Simulation summary

ScAs₃S₆ (space group R3̄m) / r2SCAN+rVV10 / E_f -0.48 eV atom⁻¹
Zn3O2Te (space group I4/mmm) / r2SCAN+rVV10 / E_f -1.02 eV atom⁻¹